DFT results

Compound & Method & N 1s shift [eV] & Si 2p shift of the right atom [eV] \\
\hline
O-bridged dimer NC-Si-O-Si-Cl (ε = +1.5%) & VASP (PBE, half hole) & -1.08 & 1.56 \\